First-principles data

crystal  space group  case  method  remark  result
aqueous-phase ligand exchange [Ba(H2O)9]²⁺ + NO3⁻ → [Ba(NO3)(H2O)8]⁺ + H2O  -  ligand, in any protonation state: nitrate  r2SCAN-D4/SMD//B3LYP-D4 with no outer waters  the same calculation in ωB97M-V/SMD missed its lab check; the method's mean absolute error on like measurements is 8.8 log units  base-10 logarithm of the binding constant K at 25 °C 0.1
argutite (GeO2)  -  Ge-site Sn  DD-RSH-CAM  a charge may not be stable; a further charge may be stable  most positive thermodynamically stable charge state 2 e; lower limit of the stable charge states 0.00 e
hydroxylated β-Ga2O3(010) surface with 5.8 terminal and 5.8 bridging OH groups per nm²  -  C atom (in C6H6N; bonded to H and 2 C; one of 5 alike) of the adsorbed product of the step OH* + aniline → NHPh* + H2O, surface coverage 0.73 nm⁻²  r2SCAN on r2SCAN+rVV10 geometries  the product may have lower forms  net Bader charge of the carbon atom in the ground state 0.00 e; C Bader charge (core-hole state, incl. hole charge) -1.26 e; adsorbate Bader electron gain in the core-hole state (overstates charge transfer) 0.14; range (max − min) of C 1s shifts over like atoms in the initial-state approximation 0.23 eV
SiHI2 adsorbate on Ru/Si-terminated RuSi(110) in the CsCl structure  -  -  rev-vdW-DF2  -  adsorbate net charge from Bader charge analysis 0.06 e; work function change upon adsorption at one adsorbate per 0.97 nm² -0.42 eV; highest adsorbate normal-mode frequency (harmonic approximation) 2088 cm^-1
MnH(CO)⁻ + CO⁺ ion-pair channel of gas-phase MnH(CO)2 under electron impact  -  -  r2SCAN-D4//ωB97X-D3(BJ)  not checked against measurements; a ground state's spin is unsure  thermochemical reaction threshold ΔE(0 K) 14.08 eV
HNEt2 adsorbed on α-quartz SiO2(0001) with 9.7 geminal silanols per nm²  -  coverage 0.70 per nm², reacted: C4H12N (with H from the surface, unbound)  HSE06-D3//r2SCAN+rVV10  the same calculation in r2SCAN+rVV10 missed its lab check; other products may be lower  E_ads for reactive adsorption from the gas phase (negative if exothermic) -0.91 eV
organosilica glass (SiCOH) with Si:CH3 = 3:2 (model composition Si27C18O45H54)  -  reaction Si-O + H2 → Si-H + H-O of one molecule with one Si-O bond, scissile bond 1.63 Å, one site picked for low product energy, Si reaction center bound to 3 O and 1 C, departing O bound to 2 Si at 140° from the scissile bond  PBE0-D3(BJ) on r2SCAN+rVV10 geometries  the same calculation in r2SCAN+rVV10 missed its lab check on reaction energies; the glass is a bond-switching model  overall reaction energy from the free gas molecule and guest-free glass to the product (negative if downhill) 0.76 eV
the reaction NH2* → NH* + H* on Ni/Si-terminated NiSi(111)  -  -  harmonic transition-state theory on RPBE//rev-vdW-DF2  -  log₁₀ of the forward rate constant kf (s⁻¹) at 200 °C 2.1; log₁₀ of the forward rate constant kf (s⁻¹) at 300 °C 3.7; log₁₀ of the forward rate constant kf (s⁻¹) at 400 °C 4.9; 300 °C reverse rate constant per site at unit coverages, log10(k/s⁻¹) 3.7
surface decomposition of MoOI3* to MoI3* + O* on the Si termination of tetragonal-phase MoSi2(112)  -  -  optB88-vdW//rev-vdW-DF2  this method puts whole depositions too far uphill  energy change of the surface reaction, each species adsorbed on its own -0.80 eV
thermal ALD of CoSi2 on Si-terminated CoSi2(111) from Co(tmeda)Cl2, then SiH3Cl  -  doses: 10 Pa for 2 s then 100 Pa for 10 s, with 5 s purges, tmeda: tetramethylethylenediamine  a mean-field microkinetic model on rev-vdW-DF2 (worse than guessing on published processes)  this model missed its lab check; growth from the precursor alone may be false; the precursor already loosens a ligand as it lands; the model has no sink for the precursor's carbon, so any that stays limits growth; no sign that the precursor is stable; some by-products' volatility is assumed; saturation is unsure, as dense layers rebuild the surface; the precursor may go on decomposing, so the real window may end far lower; a dose's limit may be the assumed depth at some temperatures  maximum ALD window temperature in a 50–400 °C scan 400 °C
hydroxyl-covered monoclinic ZrO2(-111) with a bridging OH density of 4.5 × 10¹⁴ cm⁻²  -  surface Zr atom (bonded to 6 O, and to N of the adsorbate; 1.5 Å below the adsorbate-free surface's top heavy atom; one of 2 alike) beside the adsorbed product of the step O-H* + ZrCp(NMe2)3 → O-Zr(C5H5)(NMe2)2* + HNMe2, surface coverage 0.75 nm⁻²  HSE06 ΔSCF on r2SCAN+rVV10 geometries  its lab check passed, but had no case like this; the product may have lower forms; less sure for a transition metal in a compound  zirconium 3d5/2 core-electron binding energy shift (ΔCEBE) from the same level in the substrate -0.05 eV
V_O defect in amorphous Ga-Zn oxide, Ga/Zn = 1/1  -  sample-averaged  r2SCAN + transition-state theory  a learned potential made the glass; not checked against measurements  Ea from an Arrhenius fit of the defect diffusivity over 100–400 °C, charge state +2 1.69 eV
tetragonal Hf0.5Zr0.5O2:Ti (P42/nmc, Ti at 12.5% of cations)  -  epitaxially strained to the (001) plane of the polar phase at 0% biaxial strain, in its own lowest-energy orientation, single Hf14Zr14Ti4O64 SQS  r2SCAN+rVV10  the tetragonal cell is distorted, and is tetragonal only on average  density (ρ) 7.830 g/cm3; effective IR-active phonon frequency 231 cm^-1
otherwise hydrogen-terminated Si(110) surface  -  band of the scissor of AsH2 bonded to Si (one mode per cell) at the reacting site after the step AsH3(g) → AsH2* + H* (at two bonded surface atoms (bare Si and bare Si)), cell area 1.3 nm²  rev-vdW-DF2  not checked against measurements; the product may have lower forms  absolute IR intensity A per cell (E-field perpendicular to the surface) 0.0 km/mol
gaseous TaF5(PH3)  -  name: pentafluoro(phosphine)tantalum  ωB97M-V//ωB97X-D3(BJ)  -  change in cation energy upon optimization from the neutral structure to loosely bound fragments -2.13 eV; negative-ion energy change on relaxing from the neutral's geometry -0.82 eV
pristine (0001) face of the α polymorph of Al2O3  -  ordered monolayer of the thiol C6HF5S (R-SH → RS* + H*, R = pentafluorophenyl, H* on a surface anion)  BEEF-vdW on rev-vdW-DF2 geometries  not checked against measurements; a small difference, which magnifies errors; at one density or more, a surface atom has sunk, which raises the work function, and another form may be as low  incremental reaction energy per added molecule (2.04 → 2.56 nm⁻², negative if exothermic) -1.1 eV
BF2(ads) on Rh(111)  -  -  r2SCAN+rVV10//rev-vdW-DF2  the same calculation in rev-vdW-DF2 missed its lab check; the slab's lower magnetic state isn't used  formation energy w.r.t. HF(g) + BH3(g) + H2(g) -3.76 eV
clean W(110)  -  surface W atom (bonded to H and 10 W; level with the adsorbate-free surface's top heavy atom; one of 2 alike) beside reacted SiH(NMe2)3 (split into C6H18N3Si (on W) and H (on W)), surface coverage 0.88 nm⁻²  r2SCAN+rVV10  other products may be lower  internuclear distance of the tungsten-hydrogen bond 2.09 Å; shortest W-W bond distance 2.67 Å; maximum W–W bond length 3.17 Å
a-In–Ga–Zn–O with cation ratio In:Ga:Zn = 1:4:1  -  O atom (bonded to 2 In and 1 Ga; 2.77 Å from the defect) at interstitial H (charge -1; as H on metal; nearest metals In at 1.9 Å, In at 2.0 Å, Zn at 2.8 Å, In at 2.9 Å and Ga at 3.2 Å)  DFT (r2SCAN)  not checked against measurements; a learned potential made the glass; usually not the lowest form at this charge; without the cell's charged background, about 0.2 eV higher per unit of positive charge; with the core hole its sign may differ  initial-state chemical shift of the O 1s binding energy from its mean in the defect-free film -0.75 eV; O 1s binding energy shift without final-state effects, relative to the same atom in the absence of the defect -0.09 eV
C  Fd-3m  under (111)[-1-12] shear, all other stress components relaxed  RPBE  -  Cauchy shear stress τ under 1.4% shear deformation 6.84 GPa; Cauchy shear stress τ under 3.5% shear deformation 17.3 GPa; Cauchy shear stress τ under 7% shear deformation 35.4 GPa; Cauchy shear stress τ under 10.5% shear deformation 53.7 GPa; Cauchy shear stress τ under 14% shear deformation 72.0 GPa; Cauchy shear stress τ under 17.5% shear deformation 89.6 GPa
orthorhombic Hf0.5Zr0.5O2(100) on amorphous SiO2  -  O atom (bonded to 2 Zr at 2.05 to 2.18 Å and 1 Hf at 2.06 Å; 2.5 Å from the defect's centre; 2.9 Å into the orthorhombic Hf0.5Zr0.5O2 from the interface) at an O vacancy (charge -2; 1.8 Å into the orthorhombic Hf0.5Zr0.5O2 from the interface) in a stack  PBEsol ΔSCF on HSE06 geometries  atoms' shifts narrowly missed their lab check; one small model of the interface; the alloy is an ordered stand-in  core-level O 1s binding-energy shift (relative to the mean line inside the orthorhombic Hf0.5Zr0.5O2 without the defect) -0.59 eV; initial-state part of the O 1s shift (relative to the mean line inside the orthorhombic Hf0.5Zr0.5O2 without the defect) -0.49 eV; final-state term of ΔEB(O 1s) relative to the mean EB inside defect-free orthorhombic Hf0.5Zr0.5O2 -0.10 eV
perovskite-type SrZrO3 in which calcium replaces 6 of the strontium atoms in 8 formula units  -  disorder modeled by one quasirandom supercell at zero stress  r2SCAN+rVV10  not checked against measurements  ΔE vs. 0.25 SrZrO3 (perovskite) + 0.75 CaZrO3 (perovskite) 38.1 meV per formula unit
the gas-phase dissociation Ge(SH)3 → Ge(SH)2 + SH  -  -  PBE0-D3(BJ)//ωB97X-D3(BJ)  not checked against measurements  bond dissociation energy at 0 K 1.44 eV
the gas-phase ligand exchange ZrF4 + BH3 → ZrHF3 + BH2F  -  -  collision-limit rate theory on ωB97M-V//ωB97X-D3(BJ)  not checked against measurements; no saddle was found, and the real rate may be far lower  log10 k∞ at 100 °C (upper limit, k∞ in cm³ molecule⁻¹ s⁻¹) -17.6; log10 k∞ at 200 °C (upper limit, k∞ in cm³ molecule⁻¹ s⁻¹) -15.6; log10 k∞ at 300 °C (upper limit, k∞ in cm³ molecule⁻¹ s⁻¹) -14.2; log10 k∞ at 400 °C (upper limit, k∞ in cm³ molecule⁻¹ s⁻¹) -13.3